DFT results

Q: What does DFT-r2SCAN give for Pd2Ag3 [P4/mmm, #123]?
A: The heat of formation is 0.0 eV per atom.

Task: estimate the r²SCAN+rVV10 result for C16H38I2N4O2 [P-1].
Answer: Bader partial charge averaged over C sites 0.19 e, Bader partial charge averaged over H sites 0.15 e, Bader partial charge averaged over O sites -1.22 e, Bader partial charge averaged over N sites -1.20 e and Bader partial charge averaged over I sites -0.72 e

Task: estimate the r²SCAN+U result for Ba2Mn(AsO4)2 [P21/c, #14].
Answer: number of electrons in occupied 4p states per As atom 1.2, occupied As 4p band center relative to the valence band maximum -5.53 eV, number of electrons in occupied 2p states per O atom 5.1 and occupied O 2p band center relative to the valence band maximum -3.28 eV

Task: estimate the r²SCAN+rVV10 result for C18H22CuN4O8 [P-1].
Answer: spin splitting between the valence band edges 0.66 eV and conduction band edge splitting ΔEc between spin channels 0.34 eV

Task: estimate the r²SCAN+U result for Sr4CuFe3O12 [Im-3m, #229].
Answer: plasma frequency 3.20 eV, Fermi velocity vF (rms) 3.63 ×10⁵ m/s, ρ0 × λ 22.1 ×10⁻¹⁶ Ω m² and transport spin polarization Pt 71 %

Task: estimate the DFT-r2SCAN result for Rb2UTe3O12 [R-3m, #166].
Answer: total DOS at the Fermi energy calculated with SOC 0.09 per eV per atom

Task: estimate the DFT-r2SCAN result for SrCrN3 [Cmcm, #63].
Answer: cell volume per atom 14 Å³/atom

Q: What does r²SCAN shifted to the HSE06 gap give for PbNb(PO4)2 [C2/m, #12]?
A: The refractive index at 589 nm in a direction 8° from the b axis is 1.87, the refractive index n at 32° from [100] (λ = 589 nm) is 1.88 and the refractive index at 589 nm at 35° to the c axis is 1.94.

Task: estimate the r²SCAN+U+rVV10 result for Cs2TlCuBr5 [Cmc21, #36].
Answer: Bader partial charge averaged over Cs sites 0.84 e, Bader partial charge averaged over Tl sites 0.84 e, Bader partial charge averaged over Cu sites 0.56 e and Bader partial charge averaged over Br sites -0.61 e

Task: estimate the DFT-r2SCAN result for BaPt(BO3)2 [R-3, #148].
Answer: heat of formation -2.2 eV per atom

Q: What does DFT-r2SCAN give for WCoNi [Imm2, #44]?
A: The main component Vzz of the EFG tensor at Ni is 1.68 ×10²¹ V/m², the electric field gradient asymmetry η at the nickel nucleus is 0.79, the magnitude of the Ni quadrupole coupling constant is 6.57 MHz and the highest Ni NQR frequency is 3.61 MHz.

Task: estimate the DFT-r2SCAN result for ZrNbW [Imma, #74].
Answer: interband part of Im ε(ω) at a photon energy of 3 eV 18 and interband part of Im ε(ω) at a photon energy of 5 eV 11